Computed values

According to r2SCAN+rVV10, trigonal BaBi₂V₄O₁₆ (barium bismuth vanadium oxide) in P3̄, no. 147 has a mean atomic volume of 15.1 Å3/atom. According to DFT (r2SCAN), cubic Zr₂₆N₂₇ (zirconium nitride) in Fm3̄m, no. 225 has a mean atomic volume of 12.2 Å3/atom. According to DFT (r2SCAN), cubic Hf₇WC₈ (hafnium tungsten carbide) in Fm3̄m, no. 225 has a mean atomic volume of 12.1 Å3/atom. At the DFT (r2SCAN) level, PdTi4Te8 in C2/m shows a mean atomic volume of 26.0 Å3/atom. According to r2SCAN+D3, tetragonal Sr₂C (strontium carbide) in P4₂/mnm, no. 136 has a mean atomic volume of 29.8 Å3/atom. At the r2SCAN+U level, pyrochlore Sn₂Lu₂O₇ shows a mean atomic volume of 12.4 Å3/atom. At the r2SCAN+rVV10 level, BaZnSe2 in Pnma shows a mean atomic volume of 27.8 Å3/atom. According to DFT (r2SCAN), Ca4Ga7AlO16 in Pm has a mean atomic volume of 10.2 Å3/atom.